{"compound": "SrHfO3 (strontium hafnate)", "space_group": "#46", "expt.": "SrHfO3 (monoclinic): formation enthalpy = -1783.6 kJ/mol, or -3.6972 eV/atom (298 K)", "method": "SevenNet-l3i5 (machine-learned potential)", "formation energy per atom [eV atom⁻¹]": -3.25}
{"compound": "NbPt3S2Se8Ta", "space_group": "#8", "method": "r2SCAN+D3(BJ)", "formation energy per atom [eV atom⁻¹]": -0.62}
{"compound": "Ba2SrPd intermetallic", "space_group": "#71", "method": "PET-MAD-S 1.6 (machine-learned potential)", "formation energy per atom [eV atom⁻¹]": -0.35}
{"compound": "yttrium rhodium aluminum germanide Y2RhAl4Ge2", "space_group": "#139", "method": "SevenNet-0 (machine-learned potential)", "formation energy per atom [eV atom⁻¹]": -0.79}